Calculated properties

Crystal & Case & Method & Remark & Segregation energy from a substitutional site in bulk Al3Sc (negative if bound) (most stable site) [eV] \\
\hline
Cl substituting for Al at the Σ3 (112)[1-10] symmetric tilt grain boundary in L12 Al3Sc & one solute atom per 1.64 nm² & GGA-PBEsol & not checked against measurements & -1.27 \\